HN(CH3)2 on the mixed aluminum/scandium-terminated Al3Sc (111) surface by rev-vdW-DF2 (remark: this method missed its lab check on binding energies) → adsorption Gibbs free energy ΔG_ads(T, p) at T = 200 °C and p = 10 Pa, harmonic approximation 0.11 eV, adsorption Gibbs free energy ΔG_ads(T, p) at T = 300 °C and p = 10 Pa, harmonic approximation 0.36 eV, adsorption Gibbs free energy ΔG_ads(T, p) at T = 400 °C and p = 10 Pa, harmonic approximation 0.60 eV
F diffusion along the bcc W Σ3[1-10](111) STGB by RPBE (remark: the same calculation in r2SCAN missed its lab check) → energy difference between substitutional F and the most stable state of F there 0.51 eV, energy of the F interstitial relative to the lowest-energy F configuration there 0.00 eV
gas-phase reaction ZrCpMe3 → ZrCpMe2 + Me by a collision-limit estimate on CCSD(T)//PBE0-D3(BJ) (remark: not checked against measurements) → upper bound on log10(k∞/s⁻¹) at 200 °C -15.2, upper bound on log10(k∞/s⁻¹) at 300 °C -9.4, upper bound on log10(k∞/s⁻¹) at 400 °C -5.4
rock-salt magnesium oxide, Os substitutional on Mg (Os_Mg), energetically preferred configuration in each charge state by HSE06 (remark: the supercell may bias an open shell's anisotropy; not checked against measurements) → formation enthalpy change ΔHf of the defect (q = +1, EF = E_VBM) at -1.5% hydrostatic volumetric strain 39 meV, formation enthalpy change ΔHf of the defect (q = +1, EF = E_VBM) at +1.5% hydrostatic volumetric strain -35 meV, change in defect formation energy at -2% biaxial strain in the (001) plane, most favorable orientation, charge state +1, Fermi level at the VBM 111 meV, change in defect formation energy at +2% biaxial strain in the (001) plane, most favorable orientation, charge state +1, Fermi level at the VBM -34 meV, change in defect formation energy at -1% strain under uniaxial stress along [110] for charge state +1, most favorable orientation, Fermi level at the VBM 42 meV, change in defect formation energy at +1% strain under uniaxial stress along [110] for charge state +1, most favorable orientation, Fermi level at the VBM 25 meV